Computed values

compound & symmetry & system & theory & compression modulus [GPa] & measured \\
\hline
Al1 C6 Ta8 Ti1 & P-6m2, No. 187 & - & MACE-MPA-0 (machine-learned potential) & 266 & - \\
Al4 As3 P1 & P-43m, No. 215 & - & GFN1-xTB (tight binding) & 69 & - \\
Co1 Fe2 Ni1 & Pmm2, No. 25 & - & MACE-MPA-0 (machine-learned potential) & 162 & - \\
Au & Fm-3m & - & PET-OMAD-S (machine-learned potential) & 161 & bulk modulus = 180 GPa (fcc) \\
P3Sb & Pm & - & LDA & 56 & - \\
As1 Bi1 S1 Te2 & R3m, No. 160 & - & MACE-MPA-0+D3(BJ) (machine-learned potential) & 17 & - \\
Mo3 N6 W1 Zr2 & P3m1, No. 156 & - & PET-OMat-S (machine-learned potential) & 293 & - \\
S1 Se1 Si1 & P3m1, No. 156 & constrained to the GeSSe lattice & PBE+D3(BJ) & 30 & - \\
Li1 P2 Y1 Zn1 & Pmmm, No. 47 & - & PET-OMAD-S (machine-learned potential) & 80 & - \\
Cl3 H1 Rb4 & I4/mmm, No. 139 & - & PET-OMat-S (machine-learned potential) & 13 & - \\
In2 S1 Se1 & R3m, No. 160 & - & PET-OMAD-S+D3(BJ) (machine-learned potential) & 35 & - \\
alpha-cristobalite GeO2 & P41212, No. 92 & - & PBEsol & 24 & GeO2 (amorphous): bulk modulus = 24 GPa (adiabatic) \\